Simulation summary

Crystal & System & Theory & Remark & Result \\
\hline
gaseous Co(EtCp)F⁺ & triplet, cation of: (ethylcyclopentadienyl)fluorocobalt & ωB97X-D3(BJ) & a ground state's spin is unsure & Hirshfeld charge of the cobalt atom 0.54 e; q$_{Hirshfeld}$(EtCp) 0.73 e; Hirshfeld charge of the fluorine atom -0.27 e; net Hirshfeld spin population at the Co site 2.34; Hirshfeld spin population of the C5H4Et ligand -0.47; net Hirshfeld spin population at the F site 0.14 \\
gaseous Co(vtms)(CO)(NO) & name: carbonyl(nitrosyl)(vinyltrimethylsilane)cobalt & ωB97X-D3(BJ) & - & Hirshfeld charge of the cobalt atom 0.09 e; Hirshfeld charge on the vinyltrimethylsilane ligand 0.02 e; Hirshfeld fragment charge of CO 0.02 e; Hirshfeld population charge on the nitrosyl ligand -0.14 e \\